DFT results

At the r2SCAN level, a Ge(Al) center in ordered In0.5Al0.5P [P-4m2] (1 in 8) shows a lattice constant a of 4.032 Å, a lattice constant c of 11.34 Å, a mean distance from the doped site to its 4 nearest neighbours of 2.441 Å and a change in volume per atom of 0.465 %.
At the PBE level, a Pb(In) center (site 2 of 2) in ordered In0.5Ga0.5P [R3m] (under -1% of biaxial strain in the (0001) plane ({111} on the underlying cubic axes), 1 in 8) shows a lattice constant a of 4.012 Å, a lattice constant c of 40.48 Å, a mean distance from the doped site to its 4 nearest neighbours of 2.663 Å and a change in volume per atom of 1.077 %.